We ran DFT-LDA on tetragonal Cd4ZnSeTe4 (space group I-4m2, no. 119) ((001) biaxial strain, ε = -0.75%) and found that its E(ε) − E(0) is 0.504 meV atom⁻¹ and its mean in-plane stress σ_∥ (positive = tensile) is -0.349 GPa.

We ran HSE on NbCo2Cu (space group Fm-3m) (-0.75% biaxial strain in the (001) plane) and found that its theoretical band gap is 0.00 eV.

When trigonal ScAlN2 (space group P3m1, no. 156) is calculated with OFR2, the average volume per atom is 12.3 Å³ per atom.

We ran HSE on rhombohedral Ta2W3Ge (space group R-3m, no. 166) and found that its DOS within ~0.2 eV of E_F is 0.138 states/eV per atom.

When Rb2ScInI4Br2 (space group P-1) is calculated with HSE (remark: doubtful: it includes the strain energy of another functional's geometry), the energy of mixing ΔE_mix (reference states: Rb2ScInI6 and Rb2ScInBr6, both in space group R-3) is -7.136 meV atom⁻¹.

We ran GW (G0W0@PBEsol) on trigonal ScCu3Ga2O6 (space group P-3m1, no. 164) and found that its theoretical minimum direct band gap is 2.979 eV.

When tetragonal Rb2BaPtO4 (space group I-4m2, no. 119) is calculated with HSE03, the lowest zone-centre optic mode frequency (negative when imaginary) is -47.78 cm⁻¹.

When hexagonal TiSiC2 (space group P63mc, no. 186) (under an applied pressure of 20 GPa) is calculated with TASK, the theoretical minimum direct band gap is 1.340 eV.